Simulation summary

GdAlO3 (space group R-3c) / r2SCAN and HSE06 / static dielectric constant κ: 29.3 [experiment: GdAlO3 (Pnma): static permittivity = 19.5]
Mg2GaSbO6 (space group R3) / r2SCAN meta-GGA / static dielectric constant κ: 11.4
Ba2GaSbO (space group P2_1/m) / r2SCAN and r2SCAN+rVV10 / static dielectric constant κ: 18.2
NiTa2Te2O10 (space group P-1) / r2SCAN+U and HSE06 / static dielectric constant κ: 21.9
Cu2CdO4 (space group I41/a) / r2SCAN meta-GGA / static dielectric constant κ: 13.6
BaYCuTe3 (space group Cmcm) / r2SCAN and r2SCAN+rVV10 / static dielectric constant κ: 15.5
Gd2Si2O7 (space group P2_1/c) / r2SCAN and HSE06 / static dielectric constant κ: 13.1
Cu3NbSe2S2 (space group Cmm2) / r2SCAN meta-GGA / static dielectric constant κ: 6.8